According to r2SCAN, ScCu2 (I4/mmm) has an unscreened Drude ħω_p of 4.69 eV, a lowest unscreened intraband plasma energy over electric-field directions of 4.11 eV, a position of the lowest plasmon resonance of 12.83 eV, a solar-weighted absorptance of an optically thick sample of 49 %, a luminous transmittance of a 10 nm thick film of 29 % and a spectral width of the indefinite-permittivity range of 0.00 eV.

According to r2SCAN, Ta4GaGe (P4/mcc) has an unscreened Drude ħω_p of 3.51 eV, a lowest unscreened intraband plasma energy over electric-field directions of 2.35 eV, a position of the lowest plasmon resonance of 20.24 eV, a solar-weighted absorptance of an optically thick sample of 46 %, a luminous transmittance of a 10 nm thick film of 20 % and a spectral width of the indefinite-permittivity range of 0.00 eV.

According to r2SCAN, LaScZnGa (F-43m) has an unscreened Drude ħω_p of 3.56 eV, a position of the lowest plasmon resonance of 12.89 eV, a plasmonic figure of merit −ε′/ε″ at 633 nm of 0.11, a solar-weighted absorptance of an optically thick sample of 44 %, a luminous transmittance of a 10 nm thick film of 23 % and an average interband contribution to Im(ε) in the 800–2500 nm range of 29.

According to r2SCAN, Y3Mg4Pd4 (Immm) has an unscreened Drude ħω_p of 3.68 eV, a lowest unscreened intraband plasma energy over electric-field directions of 3.36 eV, a position of the lowest plasmon resonance of 10.91 eV, a plasmonic figure of merit −ε′/ε″ at 633 nm of 1.0, a solar-weighted absorptance of an optically thick sample of 31 % and a luminous transmittance of a 10 nm thick film of 37 %.

At the r2SCAN level, Pd7ZnP2 (I4/mmm) shows an unscreened Drude ħω_p of 4.68 eV, a lowest unscreened intraband plasma energy over electric-field directions of 4.46 eV, a position of the lowest plasmon resonance of 16.42 eV, a plasmonic figure of merit −ε′/ε″ at 633 nm of 0.37, a solar-weighted absorptance of an optically thick sample of 40 % and a luminous transmittance of a 10 nm thick film of 28 %.

At the r2SCAN level, NbNi2Ir (Cmcm) shows an unscreened Drude ħω_p of 2.34 eV, a lowest unscreened intraband plasma energy over electric-field directions of 2.19 eV, a position of the lowest plasmon resonance of 15.44 eV, a solar-weighted absorptance of an optically thick sample of 37 %, a luminous transmittance of a 10 nm thick film of 10 % and a spectral width of the indefinite-permittivity range of 0.00 eV.

According to r2SCAN, Ta4WC5 (R-3m) has an unscreened Drude ħω_p of 6.83 eV, a lowest unscreened intraband plasma energy over electric-field directions of 6.60 eV, a plasmonic figure of merit −ε′/ε″ at 633 nm of 1.1, a solar-weighted absorptance of an optically thick sample of 28 %, a luminous transmittance of a 10 nm thick film of 39 % and a spectral width of the indefinite-permittivity range of 0.00 eV.

At the r2SCAN level, ScMgZr (P4/nmm) shows an unscreened Drude ħω_p of 2.98 eV, a lowest unscreened intraband plasma energy over electric-field directions of 1.99 eV, a position of the lowest plasmon resonance of 13.85 eV, a plasmonic figure of merit −ε′/ε″ at 633 nm of 0.17, a solar-weighted absorptance of an optically thick sample of 39 % and a luminous transmittance of a 10 nm thick film of 21 %.

At the r2SCAN level, Er5Au2Sb (I4/mcm) shows an unscreened Drude ħω_p of 2.28 eV, a lowest unscreened intraband plasma energy over electric-field directions of 2.06 eV, a position of the lowest plasmon resonance of 13.88 eV, a plasmonic figure of merit −ε′/ε″ at 633 nm of 0.25, a solar-weighted absorptance of an optically thick sample of 46 % and a luminous transmittance of a 10 nm thick film of 37 %.

At the r2SCAN level, Zr2TiPd (P4/mmm) shows an unscreened Drude ħω_p of 3.06 eV, a lowest unscreened intraband plasma energy over electric-field directions of 2.94 eV, a position of the lowest plasmon resonance of 12.01 eV, a plasmonic figure of merit −ε′/ε″ at 633 nm of 0.34, a solar-weighted absorptance of an optically thick sample of 39 % and a luminous transmittance of a 10 nm thick film of 25 %.

According to r2SCAN, Sr2Pt3InSn4 (P-4m2) has an unscreened Drude ħω_p of 4.82 eV, a lowest unscreened intraband plasma energy over electric-field directions of 3.92 eV, a position of the lowest plasmon resonance of 12.47 eV, a plasmonic figure of merit −ε′/ε″ at 633 nm of 0.04, a solar-weighted absorptance of an optically thick sample of 41 % and a luminous transmittance of a 10 nm thick film of 30 %.

According to r2SCAN, Ta5Ge3C (P63/mcm) has an unscreened Drude ħω_p of 2.80 eV, a lowest unscreened intraband plasma energy over electric-field directions of 2.37 eV, a position of the lowest plasmon resonance of 21.09 eV, a solar-weighted absorptance of an optically thick sample of 42 %, a luminous transmittance of a 10 nm thick film of 21 % and a spectral width of the indefinite-permittivity range of 0.00 eV.